## melt-quenched amorphous InGaZnO₄ (quench rate 270 K/ps), O atom (bonded to 1 In, 1 Ga and 2 Zn; 2.51 Å from the defect) at an O vacancy holding two H (charge +2; as one H on metal and a hydroxyl; the missing O was bonded to 2 In and 2 Ga; nearest metals Ga at 1.8 Å, In at 2.0 Å, Ga at 2.4 Å, In at 2.6 Å and In at 3.7 Å)
LAK on r2SCAN geometries results
remark: such values missed their lab check; a learned potential made the glass
¹⁷O quadrupole coupling constant (C_Q): 4.26 MHz